Ag<sub>2</sub>TeSe<sub>4</sub> in Pbam, No. 55 by mBEEF → DOS near E<sub>F</sub> (about ±0.4 eV) 0.421 states/eV per atom
MgIn<sub>6</sub>Sn<sub>2</sub>(11-20) surface in P-3m1, No. 164, 7.8 Å film by optB88-vdW (remark: doubtful: it includes the strain energy of another functional's geometry) → surface formation energy 0.38 J/m2
mullite-type Bi<sub>2</sub>Al<sub>4</sub>O<sub>9</sub>, Zr replacing Bi, 1 in 4 by HSE (remark: doubtful: it includes the strain energy of another functional's geometry) → substitution energy E<sub>sub</sub> -3.36 eV
Ca<sub>3</sub>Mg<sub>4</sub>Sc(1 1 0) surface in P4/mmm, No. 123, 10.7 Å film by PET-OMAD-S (machine-learned potential) → surface formation energy 0.61 J/m2
LaFe<sub>2</sub> in Fd-3m, No. 227, neutral O at an interstitial site, 24-atom cell by GGA-PBEsol → maximum change in position of a host atom 0.412 Å
Pd<sub>12</sub>CuSb<sub>3</sub> in P4/mmm, No. 123, neutral Pd vacancy (site 5 of 5), 32-atom cell by GGA-PBEsol → DOS near E<sub>F</sub> (about ±0.4 eV) 0.558 states/eV per atom
Sc<sub>3</sub>S<sub>2</sub> in R-3m, No. 166 by r²SCAN → DOS near E<sub>F</sub> (about ±0.4 eV) 0.756 states/eV per atom
Ti<sub>2</sub>GaC in R-3m, No. 166, neutral Ga vacancy, 64-atom cell, from the pure elements by r²SCAN+SOC → formation enthalpy 2.16 eV